First-principles data

Within PBE0-D3(BJ) on r2SCAN+rVV10 geometries, one CO2 molecule in non-crystalline SiO2 of normal mass density from a bond-switching simulation (bottleneck geometry for a single cell: centre to nearest atom of the empty glass 2.42 Å, ring composition 7 Si and 7 O, shortest guest–glass separation C···O 2.55 Å) (remark: not checked against measurements; the glass is a bond-switching model) is found to have an energy barrier for permeation from the gas phase to the highest saddle point on the most favourable path through the glass of 0.75 eV and an activation energy for diffusion, from the most stable site to the top of the easiest path through the glass of 1.16 eV.